DFT results

r²SCAN predicts that Sc3NbN4 (P63/mmc) has a V/N of 11.0 Å^3/atom.

r²SCAN+rVV10 gives triclinic MnZn5In11AlSn6Sb24 (P1, no. 1) a V/N of 32.7 Å^3/atom.